saturated AlN(10$\bar{1}$0) with one Al–NH$_2$ bond per topmost Al and one N–H bond per topmost N, band of the symmetric N-H stretch of hydrogen-bonded NH2 bonded to Al (2 modes per cell) at the reacting site after the step N-H* + N-Hf(NH2)3* → (N)2Hf(NH2)2* + NH3 (earlier: HfCl4 binds at N-H and loses Cl as HCl, then NH3 replaces the grafted group's Cl with NH2, releasing HCl (three times)), 0.9 nm² cell | r2SCAN+rVV10 (remark: the product may have lower forms) | mean length of the stretching bonds: 1.014 Å | Cartesian force constant between the bond's two atoms (along the bond): 40.5 eV/Å² | hydrogen-bond length from H to N: 2.18 Å
cubic Al (space group Fm$\bar{3}$m), F adatom on the (111) surface, unreconstructed, with the B step (close-packed, with a triangular microfacet), on the vicinal (332) surface with terraces 13.1 Å wide, one F per 8.5 Å of step, with F at the step, bonded to 2 Al of the step's edge | r2SCAN+rVV10 on rescaled PBEsol geometries (remark: not checked against measurements) | energy relative to its best terrace site: -0.30 eV
beta-Si$_3$N$_4$, (Hf$_\text{Si}$ + C$_\text{Si}$) complex, net spin 0 μB at charge -2 and 1 μB at charge -3 | r2SCAN (remark: it has rearranged away from the named sites; this method missed its lab check) | transition level above valence band (-2/-3): 3.99 eV | transition level below conduction band (-2/-3): 1.00 eV
cassiterite (SnO$_2$), (Sb$_\text{Sn}$ + Ga$_\text{Sn}$) complex, charge +1, spin 1/2, about Cs symmetry, nucleus: Sb with 6 O at 1.97 to 2.01 Å, part of the defect, 4.88 Å from the atom with the most spin | PBEsol on HSE06 geometries | quadrupole coupling eQVzz/h of ¹²¹Sb: 62.5 MHz | net spin on the atom (in its Voronoi cell): 0.000 electrons
non-crystalline In-Zn oxide of metal composition In:Zn = 5:1, O atom (bonded to 3 In; 2.41 Å from the defect) at interstitial H (charge -1; as a hydroxyl; nearest metals In at 2.6 Å, In at 3.0 Å, In at 3.0 Å, In at 3.3 Å and In at 3.3 Å) | r2SCAN (remark: not checked against measurements; a learned potential made the glass; the structure isn't a minimum in HSE06; it may ionize in a larger cell; metals trap two of the electrons, and in HSE06 such forms are almost never as stable as charge +1; includes a lasting rearrangement of the glass; without the cell's charged background, about 0.2 eV higher per unit of positive charge; with the core hole its sign may differ) | initial-state O 1s binding-energy shift (relative to its element's mean in the defect-free film): 0.16 eV | initial-state O 1s binding-energy shift (relative to the same atom without the defect): 0.34 eV
amorphous In-Ga-Zn-O (In:Ga:Zn = 3:2:1), O atom (bonded to 1 In and 2 Ga at 1.87 to 2.11 Å), defect-free, quenched sample 5 | r2SCAN with semicore states (remark: such values missed their lab check; a learned potential made the glass) | quadrupole coupling C_Q of ¹⁷O: 5.68 MHz
cubic RuSi (space group Pm$\bar{3}$m), Al$_\text{Ru}$ defect, rich limits set by the pure elements or spontaneous vacancies, ignoring other compounds | PBEsol on r2SCAN geometries (remark: not checked against measurements; may not be converged with the cell's size) | solution energy (Ru-rich, Al from bulk Al): 2.45 eV | solution energy (Si-rich, Al from bulk Al): 1.53 eV
wurtzite GaN with Be on 8.33% of the cation sites and Ge on 8.33% of the cation sites, stress-free, one quasi-random Ga40Be4Ge4N48 cell, lowest unconstrained path found for polarization reversal in 48 formula units | HSE06 on r2SCAN+rVV10 geometries (remark: not checked against measurements) | switching barrier: 101.0 meV per formula unit